DFT results

[r2SCAN+DMFT at 600 K with a fixed double counting, paramagnetic] MoMn4C2 (C2/c), double counting: fixed, bands: r2scan, kelvin: 600: instantaneous local moment (DFT+DMFT) = 2.66 Bohr magnetons
[r2SCAN+DMFT at 600 K, paramagnetic] CuNi3O6 (Cmmm): instantaneous local moment (DFT+DMFT) = 1.32 Bohr magnetons, DMFT-calculated electronic gap of the paramagnet = 0.0 eV
[r2SCAN+DMFT at 600 K with a fixed double counting, paramagnetic] HfTi7MnB18 (R3m), double counting: fixed, bands: r2scan, kelvin: 600: instantaneous local moment (DFT+DMFT) = 2.57 Bohr magnetons
[r2SCAN+DMFT at 600 K, paramagnetic] BiRu2O7 (I212121): instantaneous local moment (DFT+DMFT) = 1.85 Bohr magnetons, DMFT persistent local moment = 0.86 Bohr magnetons, DMFT-calculated electronic gap of the paramagnet = 0.0 eV